PdCo2Fe3(1 0 1) (space group P4/mmm) (d_slab = 10.4 Å) was studied in hybrid DFT (HSE06) (remark: doubtful: it includes the strain energy of another functional's geometry), where its surface formation energy equals 2.20 J/m^2.
Mo2Ti2N3(1 0 0) (space group I4/mmm) (d_slab = 6.3 Å) was studied in DFT (r2SCAN), where its surface formation energy equals 1.84 J/m^2.
Within hybrid DFT (HSE06), Zn5Pd(0 1 0) (space group Amm2) (d_slab = 7.0 Å) (remark: doubtful: it includes the strain energy of another functional's geometry) is found to have a surface formation energy of 1.01 J/m^2.
TiWO4(1 0 0) (space group P21212) (d_slab = 4.6 Å) was studied in SevenNet-l3i5 (machine-learned potential), where its surface formation energy equals 1.17 J/m^2.
Pd3MoHf4(1 1 0) (space group P4/mmm) (d_slab = 11.5 Å) was studied in DFT (PBEsol), where its surface formation energy equals 1.92 J/m^2.
NiVGe(1 1 0) (space group P21/m) (d_slab = 11.3 Å) was studied in DFT (LDA) (remark: doubtful: it includes the strain energy of another functional's geometry), where its surface formation energy equals 2.50 J/m^2.
V5Ti(1 0 0) (space group Cmmm) (d_slab = 6.5 Å) was studied in MEAM (force field), where its surface formation energy equals 2.21 J/m^2.
The (110) surface of FeCoNi3 (space group I4mm) (6.9 Å film) was studied in r2SCAN+rVV10, where its surface formation energy equals 2.82 J/m^2.
Within r2SCAN+rVV10, the (100) surface of Pb2FeTaO6 (space group I4/m) (11.2 Å film) (remark: not the ground state; doubtful: it includes the strain energy of another functional's geometry) is found to have a surface formation energy of 1.30 J/m^2.
Within MACE-MPA-0 (machine-learned potential), CuRu2O6(1 0 0) (space group P42/mnm) (d_slab = 4.5 Å) is found to have a surface formation energy of 0.79 J/m^2.
Au3PdHf2(1 1 0) (space group P4mm) (d_slab = 4.9 Å) was studied in DFT (PBEsol), where its surface formation energy equals 1.50 J/m^2.
RhCoBaGe2(1 0 0) (space group I-4m2) (d_slab = 8.1 Å) was studied in DFT (LDA) (remark: doubtful: it includes the strain energy of another functional's geometry), where its surface formation energy equals 1.24 J/m^2.
Within r2SCAN+D3(BJ), Zn3Sc4Si(10-10) (space group R-3m) (d_slab = 6.7 Å) (remark: doubtful: it includes the strain energy of another functional's geometry) is found to have a surface formation energy of 1.74 J/m^2.
Within DFT (PBEsol), MoTiNb2C4(1 0 0) (space group I-4m2) (d_slab = 4.4 Å) is found to have a surface formation energy of 1.72 J/m^2.
Within hybrid DFT (HSE06), the (11-20) surface of TiIrGe (space group P-6m2) (10.6 Å film) (remark: doubtful: it includes the strain energy of another functional's geometry) is found to have a surface formation energy of 2.20 J/m^2.
PtTa5(1 0 0) (space group Cmmm) (d_slab = 10.0 Å) was studied in DFT (PBEsol), where its surface formation energy equals 3.10 J/m^2.
Hf4C2AsSe(11-20) (space group P-6m2) (d_slab = 8.5 Å) was studied in PET-OMAD-S (machine-learned potential), where its surface formation energy equals 2.27 J/m^2.
Within DFT (r2SCAN), Pd3Te2(0001) (space group R32) (d_slab = 5.3 Å) is found to have a surface formation energy of 0.98 J/m^2.
Within optB88-vdW, In2PdZr(0 0 1) (space group Cmcm) (d_slab = 10.4 Å) (remark: doubtful: it includes the strain energy of another functional's geometry) is found to have a surface formation energy of 1.38 J/m^2.
Within DFT (LDA), the (010) surface of MgVO3 (space group Cmcm) (5.1 Å film) (remark: doubtful: it includes the strain energy of another functional's geometry) is found to have a surface formation energy of 0.91 J/m^2.
Within PET-MAD-S 1.6 (machine-learned potential), Pd3Ti2(1 0 0) (space group Cmcm) (d_slab = 14.1 Å) is found to have a surface formation energy of 1.81 J/m^2.
The (110) surface of Sc3Ru2Al (space group P4/mmm) (6.9 Å film) was studied in SOGGA (remark: doubtful: it includes the strain energy of another functional's geometry), where its surface formation energy equals 2.02 J/m^2.
Within MACE-MPA-0 (machine-learned potential), AlFe3Si2(1 1 0) (space group P4/mmm) (d_slab = 7.8 Å) is found to have a surface formation energy of 1.82 J/m^2.
Within MACE-MPA-0 (machine-learned potential), the (001) surface of MgY2Te4 (space group C2/m) (13.1 Å film) is found to have a surface formation energy of 0.95 J/m^2.